H interstitial close to the Ge(110)/GeO2 interface, 1.8 Å into the amorphous GeO2 from interface 2, bonded to 1 O at charge +1, bonded to 1 O at charge -1
functional: HSE06
remark: one site in one model; shallow levels aren't counted; its depth differs with its charge
charge state stable for all Fermi levels in the Ge band gap: 1 e